First-principles data

compound  case  method  remark  Fermi level position above the In0.5Ga0.5As VBM where the stable charge state changes between +1 and -1 [eV]
V_O–N pair near the Al2O3/In0.5Ga0.5As(001) heterointerface, cation-terminated substrate  0.1 Å inside In0.5Ga0.5As from interface 1, the cation-terminated top In0.5Ga0.5As (001) surface capped by Al2O3  HSE  one site in one model; includes a wider rearrangement of the stack; this method missed its lab check  0.43